{"formula": "MgBe3C2", "sg": "P63mc", "xc": "r2SCANh", "magnetic moment per atom [μ_B/atom]": 0.0}
{"formula": "Al2TeO6", "sg": "P-31m", "xc": "HSE06", "enthalpy of formation [eV atom⁻¹]": -2.1}
{"formula": "K3PbTi2(CN2)6", "sg": "R3", "xc": "r2SCAN", "remark": "with spin-orbit coupling", "formation energy with respect to competing phases [meV/atom]": 42}
{"formula": "Co2Ru5", "sg": "Cm", "xc": "r2SCAN", "V/N [Å³/atom]": 13}